First-principles data

According to r²SCAN, W2Mo5 (No. 166) has a bulk modulus B of 286 GPa. At the r²SCAN+rVV10 level, ScSbO4 (No. 65) shows a bulk modulus B of 198 GPa. At the r²SCAN+rVV10 level, L12 zirconium trialuminide shows a bulk modulus B of 113 GPa. According to r²SCAN, Y2CoAl8 (P4/mmm) has a bulk modulus B of 93 GPa. At the r²SCAN level, Hf2MoIr (No. 225) shows a bulk modulus B of 201 GPa. At the r²SCAN+rVV10 level, GaAl2N3 (No. 36) shows a bulk modulus B of 209 GPa. At the r²SCAN level, ScAsTe (No. 62) shows a bulk modulus B of 73 GPa. At the r²SCAN level, ScMoN2 (No. 194) shows a bulk modulus B of 281 GPa.